- Mn₃ZnC (space group Pm-3m): HSE06 V/N 13.5 Å³/atom
- Cu₂InAlS₄ (space group I-4): HSE06 V/N 20.1 Å³/atom
- Hf₃TiPd₂ (space group P4mm), -2.4% biaxial strain parallel to (001): LDA V/N 17.3 Å³/atom
- Sr₂SiF₈ (space group C2/m), uniaxial strain ∥ [001]: +1%: r2SCAN+D4 V/N 14.1 Å³/atom